First-principles data

r²SCAN run on monoclinic AlNbO4, iridium substituting for niobium (Ir_Nb), dopant: Ir, 16.7% (remark: doubtful: differences from other cells or methods may come from unequal k-meshes, smearings or other settings) finished: largest local magnetic moment (spin contribution) = 0.812 Bohr magnetons
HSE run on SrLaPSe in R3m, neutral missing phosphorus atom (V_P), calculated in a cell of 28 atoms (remark: doubtful) finished: largest local magnetic moment (spin contribution) = 0.012 Bohr magnetons
r²SCAN run on La3AgSnS7 in P63, iodine substituting for sulfur (I_S) (site 3 of 3), 1 out of 28 finished: largest local magnetic moment (spin contribution) = 0.182 Bohr magnetons
GGA-PBEsol run on LiCrSe2, slab cut parallel to the (11-20) plane, ≈7-Å-thick layer, film plane {110} in the underlying cubic frame finished: largest local magnetic moment (spin contribution) = 2.937 Bohr magnetons
r²SCAN+rVV10+SOC run on Tl2ReBr6 in C2/m, atomically thin sheet, 1 layer thick (remark: not the ground state) finished: largest local magnetic moment (spin contribution) = 2.409 Bohr magnetons, highest atom-resolved orbital moment m_L in absolute value = 0.016 Bohr magnetons
DFT-LDA run on (1 1 0)-oriented VMnAl2 surface in F-43m, 12.4 Å thick film (remark: doubtful) finished: largest local magnetic moment (spin contribution) = 2.264 Bohr magnetons
r²SCAN run on (1 1 0)-oriented Cs2RuCl6 surface in Fm-3m, 10.7 Å thick film finished: largest local magnetic moment (spin contribution) = 1.459 Bohr magnetons
GGA-PBEsol run on CsFeF4 in Pbcm (remark: not the ground state) finished: largest local magnetic moment (spin contribution) = 4.005 Bohr magnetons
r²SCAN run on Sc2TiVO6 in R3 (remark: not the ground state) finished: largest local magnetic moment (spin contribution) = 2.098 Bohr magnetons
r²SCAN run on CuGeO3 in C2/m (remark: not the ground state) finished: largest local magnetic moment (spin contribution) = 0.695 Bohr magnetons
PBEsol+SOC run on Mn2CoAl in F-43m (remark: doubtful: the moment doesn't fit the electron count, so bands are partly filled on this k-mesh) finished: largest local magnetic moment (spin contribution) = 3.049 Bohr magnetons, highest atom-resolved orbital moment m_L in absolute value = 0.059 Bohr magnetons
r²SCAN run on SrRuO3 in R-3c, neutral missing oxygen atom (V_O), calculated in a cell of 30 atoms finished: largest local magnetic moment (spin contribution) = 1.270 Bohr magnetons
MGGAC run on (11-20)-oriented RbNdS2 surface in R-3m, 4.1 Å thick film finished: largest local magnetic moment (spin contribution) = 2.720 Bohr magnetons
HSE06+D3(BJ) run on TiCl3 in C2/c, sheet, 1 layer finished: largest local magnetic moment (spin contribution) = 0.878 Bohr magnetons
BEEF-vdW run on cubic CeCu2In in Fm-3m, neutral copper-on-cerium antisite defect, 32-atom cell finished: largest local magnetic moment (spin contribution) = 0.650 Bohr magnetons
HISS run on (0 1 0)-oriented FeCo2B surface in Pnma, 16.3 Å thick film (remark: doubtful: the cells may be in different spin or electronic states, so their differences needn't come from the stated change) finished: largest local magnetic moment (spin contribution) = 3.171 Bohr magnetons
GGA-PBEsol run on CsGdZnTe3 in Cmcm finished: largest local magnetic moment (spin contribution) = 6.934 Bohr magnetons
HSE run on MnPdTe4 in P2/m finished: largest local magnetic moment (spin contribution) = 3.786 Bohr magnetons
HSE run on FeMoO4Cl in P4/nmm (remark: not the ground state) finished: largest local magnetic moment (spin contribution) = 4.177 Bohr magnetons
r²SCAN+rVV10 run on Na3Mn2SbO6 in C2/m finished: largest local magnetic moment (spin contribution) = 4.370 Bohr magnetons
r²SCAN run on Ni4ZnO5, slab cut parallel to the (001) plane, approximately 7 Å thick, {110} in cubic notation, with cobalt replacing the outermost nickel finished: largest local magnetic moment (spin contribution) = 2.593 Bohr magnetons
GGA-PBEsol run on CsLi2H6N3 in Cmcm, germanium substituting for nitrogen (Ge_N) (5-fold site), 1 out of 12 (remark: doubtful: two programs disagree under PBEsol) finished: largest local magnetic moment (spin contribution) = 0.307 Bohr magnetons
HSE03 run on (1 0 0)-oriented stannite Cu2FeSnS4 surface, 10.8 Å thick film (remark: not the ground state) finished: largest local magnetic moment (spin contribution) = 3.561 Bohr magnetons
GGA-PBEsol run on (0 1 0)-oriented Fe2P2O7 surface in P21/c, 14.7 Å thick film finished: largest local magnetic moment (spin contribution) = 3.478 Bohr magnetons